freestanding ZrO2 membrane with (001) faces and 3 cation layers, derived from the polar oIII polymorph (Pca2_1), 1 O²⁻ relocated to the positive face from the negative face for every 53 Å², 1 by 2 surface cell, polar direction parallel to c; r2SCAN on r2SCAN+rVV10 geometries (remark: not checked against measurements); bulk energy difference ΔE, parent phase minus monoclinic (P21/c) phase: 50.0 meV per cation
freestanding HfO2 membrane with (111) faces and 5 cation layers, derived from the polar oIII polymorph (Pca2_1), polar along c, each face carrying 6 H2O per 45 Å² surface cell; PBEsol on r2SCAN+rVV10 geometries (remark: not checked against measurements); bulk energy difference ΔE, parent phase minus monoclinic (P21/c) phase: 60.0 meV per cation
vacuum-separated Hf0.5Zr0.5O2 (112) slab containing 8 cation planes and constructed from the tetragonal structure (space group P42/nmc), indices defined for lattice constants 3.6, 3.6, 5.2 Å, hafnium and zirconium occupying alternate planes, double-sided adsorption with 4 H2O per side in a 37 Å² cell; r2SCAN on r2SCAN+rVV10 geometries (remark: not checked against measurements); bulk energy difference ΔE, parent phase minus monoclinic (P21/c) phase: 114.1 meV per cation